* CaY2HfP4 (P2/m), V_Ca^{0}, supercell size: 32 atoms: rev-vdW-DF2 DOS within ~0.4 eV of E_F 0.303 states/eV per atom
* chalcopyrite copper indium telluride, Ge_Cu, substituted fraction x = 1/8: PET-OMat-S (machine-learned potential) ΔE_sub 1.21 eV
* OsSbTe (P2_1/c), Ir_Os, substituted fraction x = 1/16: r²SCAN+rVV10 ΔE_sub -0.30 eV
* La2Pd6In (P-3m1), (10-11) surface plane, film thickness 15.5 Å: SG4 DOS within ~0.2 eV of E_F 0.316 states/eV per atom